Within PET-OMat-S (machine-learned potential), ordered Cs1.5Na0.5S in No. 115 is found to have a lowest zone-center optical phonon frequency (negative if imaginary) of -56.05 cm-1.
Cu3Ir4 in I4/mmm was studied in MACE-MPA-0 (machine-learned potential), where its lowest zone-center optical phonon frequency (negative if imaginary) equals 51.93 cm-1.
C6H2F4O2 in P21/c (+2% biaxial strain in the (010) plane) was studied in r2SCAN+D3(BJ), where its lowest zone-center optical phonon frequency (negative if imaginary) equals 42.08 cm-1.
Within r2SCAN+D3(BJ), C12H12S4 in No. 14 (pressure: 4 GPa) is found to have a lowest zone-center optical phonon frequency (negative if imaginary) of 32.94 cm-1.
AgCu2PTe4 in No. 121 was studied in MACE-MPA-0 (machine-learned potential), where its lowest zone-center optical phonon frequency (negative if imaginary) equals 37.75 cm-1.
Within rVV10, C4HClN2S2 in No. 14 (pressure: 1.5 GPa) is found to have a lowest zone-center optical phonon frequency (negative if imaginary) of 37.91 cm-1.
FeRh2Pt3 in No. 156 was studied in MACE-MPA-0 (machine-learned potential), where its lowest zone-center optical phonon frequency (negative if imaginary) equals 42.92 cm-1.
Within PET-OMat-S (machine-learned potential), Fe2Co3PdNi2 in No. 65 is found to have a lowest zone-center optical phonon frequency (negative if imaginary) of 123.3 cm-1.
Au5PbGe in No. 123 was studied in DFT (r2SCAN), where its lowest zone-center optical phonon frequency (negative if imaginary) equals 18.82 cm-1.
Within DFT (PBEsol), Pb3SSeTe in No. 156 is found to have a lowest zone-center optical phonon frequency (negative if imaginary) of 43.75 cm-1.
Sr3Ga3Ge2NbO14 in No. 150 was studied in MACE-MPA-0 (machine-learned potential), where its lowest zone-center optical phonon frequency (negative if imaginary) equals 53.58 cm-1.
MgIn2S4 in No. 166 was studied in PET-OMat-S+D3(BJ) (machine-learned potential), where its lowest zone-center optical phonon frequency (negative if imaginary) equals 30.49 cm-1.
LiAgSn2Te2F2 in No. 115 was studied in PET-MAD-S 1.6 (machine-learned potential), where its lowest zone-center optical phonon frequency (negative if imaginary) equals -96.99 cm-1.
LaBiO3 in No. 12 was studied in DFT (PBEsol), where its lowest zone-center optical phonon frequency (negative if imaginary) equals -96.54 cm-1.
Ni2PdIn2 in No. 156 was studied in MACE-MPA-0 (machine-learned potential), where its lowest zone-center optical phonon frequency (negative if imaginary) equals 64.85 cm-1.
C6HBr2N3O6 in C2 (at 4.5 GPa) was studied in r2SCAN+D3(BJ), where its lowest zone-center optical phonon frequency (negative if imaginary) equals 52.20 cm-1.
CrNb2CN2 in No. 139 was studied in DFT (PBEsol), where its lowest zone-center optical phonon frequency (negative if imaginary) equals 111.7 cm-1.
La2Rh3Ag in R-3m was studied in DFT (PBEsol), where its lowest zone-center optical phonon frequency (negative if imaginary) equals 30.90 cm-1.
CdSbTe2Cl in C2/m was studied in DFT (PBEsol), where its lowest zone-center optical phonon frequency (negative if imaginary) equals 20.33 cm-1.
Hf3Zr2In3 in No. 71 was studied in DFT (PBEsol), where its lowest zone-center optical phonon frequency (negative if imaginary) equals 78.34 cm-1.
Within PET-MAD-S 1.6 (machine-learned potential), LaRu2GeSi in No. 107 is found to have a lowest zone-center optical phonon frequency (negative if imaginary) of 91.34 cm-1.
TaCu4Al5 in No. 123 was studied in PET-OMat-S (machine-learned potential) (remark: doubtful: it relaxed to a cell whose proportions differ from the given one's by over 8%), where its lowest zone-center optical phonon frequency (negative if imaginary) equals 52.34 cm-1.
RuNi3SiGe in No. 187 was studied in PET-OMat-S (machine-learned potential), where its lowest zone-center optical phonon frequency (negative if imaginary) equals -45.90 cm-1.
Within PET-OMat-S (machine-learned potential), ordered Hg0.5Zn0.5Te in No. 186 is found to have a lowest zone-center optical phonon frequency (negative if imaginary) of 19.46 cm-1.